r2SCAN run on Zr3AlC (Pm-3m) finished: formation energy = -0.64 eV/atom
PET-MAD-S 1.6 (machine-learned potential) run on rhombohedral Al2Ga2PN3 (R3m) finished: formation energy = -0.84 eV/atom
PBEsol run on ZnMoS4 (P2/c) finished: formation energy = -0.39 eV/atom
GAM run on tetragonal RuPtW (P4/nmm) finished: formation energy = 0.02 eV/atom
LDA run on monoclinic CdZn5MgO7 (Cm) finished: formation energy = -1.93 eV/atom
HSE06 run on tetragonal AuNb (P4/mmm) finished: formation energy = -0.10 eV/atom
r2SCAN+D3(BJ)-ATM+SOC run on Ta5NbSi2 (P-4m2) finished: formation energy = -0.34 eV/atom
SevenNet-0 (machine-learned potential) run on hexagonal LaCO3F (P-62m) finished: formation energy = -2.77 eV/atom
vdW-DF3-opt2 run on HfPt2S3Se3 (Cm) (remark: doubtful: it includes the strain energy of another functional's geometry) finished: formation energy = -0.74 eV/atom
PBEsol run on tetragonal Ba2SeH2 (I4/mmm) finished: formation energy = -1.12 eV/atom
SevenNet-0 (machine-learned potential) run on tetragonal Co5MoTi4 (P4/mmm) finished: formation energy = -0.31 eV/atom
r2SCAN run on trigonal Al2Hg2MgBa (P-3m1) finished: formation energy = -0.30 eV/atom
rev-vdW-DF2 run on cubic molybdenum diarsenide (Fd-3m) finished: formation energy = 0.82 eV/atom
r2SCAN run on rhombohedral Hg3Cd2STe4 (R3m) finished: formation energy = -0.36 eV/atom
LDA run on monoclinic ScLuSi2O7 (C2) (remark: doubtful: it includes the strain energy of another functional's geometry) finished: formation energy = -3.58 eV/atom
r2SCAN run on monoclinic Hg3Cd3Se2Te2S2 (Cm) finished: formation energy = -0.45 eV/atom
r2SCAN run on orthorhombic AlIrRhTa (Pmmm) finished: formation energy = -0.67 eV/atom
LDA run on Ga2In2Te5Se (Cm) (remark: doubtful: it includes the strain energy of another functional's geometry) finished: formation energy = -0.26 eV/atom
r2SCAN run on tetragonal CuRu2NbMo2 (P4mm) finished: formation energy = 0.10 eV/atom
PBEsol run on Ga2AlP3 (Cmc21) finished: formation energy = -0.46 eV/atom
r2SCAN run on rhombohedral BiLiS2 (R-3m) finished: formation energy = -0.72 eV/atom
PBEsol run on orthorhombic Cd4BeSeTe4 (Imm2) finished: formation energy = -0.37 eV/atom
SevenNet-l3i5 (machine-learned potential) run on K4Ga3BC4 (Imm2) (remark: doubtful: it relaxed to a cell whose proportions differ from the given one's by over 8%) finished: formation energy = 0.47 eV/atom
AM05 run on monoclinic ZnPtMg (Pm) (remark: doubtful: it includes the strain energy of another functional's geometry) finished: formation energy = -0.51 eV/atom
HSE06 run on orthorhombic AlWTaTi (Pmmm) finished: formation energy = -0.13 eV/atom
LDA run on Au2Bi2O2SSe (P4mm) finished: formation energy = -0.65 eV/atom
rSCAN run on Pb4Se3S5 (Cm) (remark: doubtful: it includes the strain energy of another functional's geometry) finished: formation energy = -0.08 eV/atom
PBEsol run on orthorhombic TiYLa2 (Pmmm) finished: formation energy = 0.20 eV/atom
HSE06 run on tetragonal BiSO (I4/mmm) finished: formation energy = -0.73 eV/atom
AM05 run on monoclinic Bi2Ag2SeTe3 (C2/m) (remark: doubtful: it includes the strain energy of another functional's geometry) finished: formation energy = -0.12 eV/atom
vdW-DF2 run on trigonal Mo2HfC3 (P-3m1) (remark: doubtful: it includes the strain energy of another functional's geometry) finished: formation energy = -0.25 eV/atom
SG4 run on Mg3Ir2RhAl3 (P-62m) finished: formation energy = -0.51 eV/atom